formula & system & functional & remark & result \\
\hline
isolated slab with 3 metal-atom layers built from bulk ferroelectric Pca21 Hf$_{0.5}$Zr$_{0.5}$O$_{2}$ in the (100) orientation & polar axis: c, ordering: alternate Hf and Zr planes, adsorbates: none & r2SCAN+rVV10 & not checked against measurements; it may have no barrier to the lower form; only metastable & effective coordination number (ECoN) of cation layer 1 from the positive polar face 4.9; effective coordination number (ECoN) of cation layer 2 from the positive polar face 6.4; effective coordination number (ECoN) of cation layer 3 from the positive polar face 4.8 \\
freestanding (111) membrane of 5 cation layers taken from the rhombohedral R3 polymorph of HfO$_{2}$ & indexed on a 5.1 × 5.1 × 5.1 Å cell, with 2 × (O replaced by 2 F) on each face per 44 Å² cell, faces named by its polarization as cut & r2SCAN+rVV10 & not checked against measurements; the film left that phase as it relaxed, and what it became depends on the search & effective coordination number (ECoN) of cation layer 1 from the positive polar face 5.7; effective coordination number (ECoN) of cation layer 2 from the positive polar face 6.0; effective coordination number (ECoN) of cation layer 3 from the positive polar face 6.2; effective coordination number (ECoN) of cation layer 4 from the positive polar face 6.0; effective coordination number (ECoN) of cation layer 5 from the positive polar face 5.7 \\